Calculated properties

formula & space group & method & modulus of elasticity in shear [GPa] & Young's modulus E [GPa] \\
\hline
Na3PtO4 & P2/c & DFT (r2SCAN) & 50 & 124 \\